Calculated properties

intermetallic Rh8Cu (I4/mmm, No. 139), P = 8 GPa
functional: DFT-PBEsol
density of states within about 0.2 eV of the Fermi level: 1.598 states/eV per atom

lutetium titanium tin nitride Lu3TiSn2N2 (P3m1, No. 156)
functional: DFT (LDA)
density of states within about 0.2 eV of the Fermi level: 0.426 states/eV per atom

Pb4ZnSeTe4 (Imm2, No. 44), cell parameters taken from ZnHg4SeTe4
functional: DFT-r2SCAN
density of states within about 0.2 eV of the Fermi level: 0.114 states/eV per atom

intermetallic IrNi5 (P-62m, No. 189), -0.75% isotropic strain within the (0001) plane
functional: DFT-r2SCAN
density of states within about 0.2 eV of the Fermi level: 1.193 states/eV per atom
spin polarisation near the Fermi level: -72.18 %
largest spin moment on one atom: 0.848 μB